Simulation summary

At the HSE06 level, a Si interstitial (Si<sub>i</sub>) in stibnite Sb<sub>2</sub>S<sub>3</sub> (remark: a further charge may be stable; a lower state may be missing; this method missed its lab check) shows a highest stable charge of 4 e and a lowest stable charge of 0.00 e.

At the DD-r2SCAN level, Tc on In's site in bixbyite In2O3 (space group Ia-3) (on the In site with 6 O neighbours at a mean 2.18 Å, net spin 2 μB at charge +2 and 3 μB at charge +1, in a metastable form at charge +2) (remark: such values missed their lab check) shows a relaxation energy (charge +2, from the geometry of charge +1) of 0.90 eV, a Huang Rhys factor (charge +2, from the geometry of charge +1) of 17, an effective phonon energy (charge +2, along the +2/+1 configuration coordinate) of 47 meV, a relaxation energy (charge +1, from the geometry of charge +2) of 0.98 eV, a Huang Rhys factor (charge +1, from the geometry of charge +2) of 19 and an effective phonon energy (charge +1, along the +2/+1 configuration coordinate) of 47 meV.

According to r2SCAN+rVV10 with HSE06 band edges, Sn on the Te site (Sn<sub>Te</sub>) in CdMg<sub>3</sub>Te<sub>4</sub> (space group P-43m) (ordered alloy, under the most favorable growth conditions for the defect, Δμ_Sn = 0 eV and Δμ_Te = -1.03 eV relative to the elemental phases) (remark: an unsure finite-size correction; not checked against measurements) has a formation energy with Fermi level at valence band top (charge +4) of -0.07 eV.

According to PBEsol on HSE06 geometries, a defect pair of N on the O site and Al on the Zr site (N<sub>O</sub>–Al<sub>Zr</sub>) in ZrHfO<sub>4</sub> (space group Pc) (polar orthorhombic phase, Hf and Zr in alternate (001) planes, charge -1, spin 1/2, on the O site with 1 Hf and 2 Zr at a mean 2.11 Å, about C1 symmetry, nucleus: Al with 5 O at 1.92 to 2.06 Å and 1 N at 1.97 Å, part of the defect, 1.97 Å from the atom with the most spin) has a quadrupole coupling eQVzz/h of ²⁷Al of -6.19 MHz and a net spin on the atom (in its Voronoi cell) of -0.002 electrons.

At the r2SCAN with HSE06 band edges level, Se on the O site (Se<sub>O</sub>) in rhombohedral YOF (space group R-3m) (Δμ<sub>i</sub> = 0 for all elements, relative to the elemental phases) (remark: not checked against measurements) shows a formation energy with Fermi level in mid gap of 6.12 eV and a most stable charge with Fermi level in mid gap of 0.00 e.

At the HSE06 level, interstitial H near the interface of SiO2 on relaxed Si0.25Ge0.75(001) (8.6 Å into the Si0.25Ge0.75 from interface 1, bonded to 1 Ge + 1 Si at charge +1, bonded to 1 Si at charge -1, Fermi level at the VBM of Si0.25Ge0.75, against H2 molecules) (remark: one site in one model; not checked against measurements) shows a formation energy (charge +1) of 1.14 eV, a formation energy (charge 0) of 1.75 eV and a formation energy (charge -1) of 1.80 eV.

According to r2SCAN+rVV10, the band of the torsion of OH bonded to Si (the 2nd highest in wavenumber of 3 such; one mode per cell) at the reacting site after the step Si-O-H* + HfCl4 → Si-O-HfCl3* + HCl (earlier: SiCl4 binds at O-H and loses Cl as HCl, then H2O replaces the grafted group's Cl with OH, releasing HCl (three times)) on α-cristobalite SiO<sub>2</sub>(101) surface with 4.9 single silanol groups per nm² (1.6 nm² per periodic cell) (remark: not checked against measurements; the product may have lower forms; less sure, as it couples to atoms that were held) has an infrared intensity (per cell, field normal to the surface) of 3.7 km/mol.

At the r²SCAN level, a Zn atom (bonded to 4 O at 1.90 to 2.06 Å) in a-GaZnO (Ga:Zn = 1:5) (non-defective cell, melt-quench realization 3) (remark: such values missed their lab check; a learned potential made the glass) shows a quadrupole coupling C_Q of ⁶⁷Zn of -18.6 MHz and a field-gradient asymmetry η of 0.80.

According to ωB97M-V//ωB97X-D3(BJ), the Rh(Me-amd)(CO)<sub>2</sub>·HBr reactant complex preceding gas-phase oxidative addition to give RhH(Me-amd)Br(CO)<sub>2</sub> (singlet; Me-amd: N,N'-dimethylacetamidinate) (remark: not checked against measurements) has an enthalpy at 298 K relative to the separated reactants of -29.9 kJ/mol.

According to HSE06, C on B's site next to Mg on B's site in BN (space group F-43m) (charge -1, spin 1/2, about C1 symmetry, nucleus: B with 4 N at 1.54 to 1.59 Å, 2.55 Å from the atom with the most spin) (remark: this charge is never the stable one; in a test radical the isotropic part was over 25% off the all-electron value) has a principal ¹¹B hyperfine value (smallest in size) of 8.78 MHz, a principal ¹¹B hyperfine value (middle in size) of 9.78 MHz, a principal ¹¹B hyperfine value (largest in size) of 14.7 MHz and a core-polarization part of the isotropic ¹¹B hyperfine coupling of -1.51 MHz.

According to optB88-vdW//rev-vdW-DF2, the reaction Cu(hfac)2(g) + 4 Al(CH3)3(g) → CuAl2(s) + 2 Al(hfac)(CH3)2(g) + 8/3 CH3CCH(g) + 20/3 H2(g) (hfac: hexafluoroacetylacetonate) (remark: this method missed its lab check, putting depositions too far uphill) has an electronic reaction energy of 2.31 eV, a reaction free energy with each gas at 1 bar (200 °C) of -1.77 eV, a reaction free energy with each gas at 1 bar (300 °C) of -2.41 eV and a reaction free energy with each gas at 1 bar (400 °C) of -3.06 eV.

According to HSE06 at r2SCAN's lattice, a defect pair of B on the Si site and B on the Si site (B<sub>Si</sub>–B<sub>Si</sub>) in 4H-SiC (space group P6<sub>3</sub>mc) (4H host, C1-symmetric defect of net charge -1) has a mean distance from B to 3 C neighbours (for the defect's B with the shorter distance to its nearest C) of 1.655 Å and a bond length B-C (the 4th shortest at the defect) of 1.674 Å.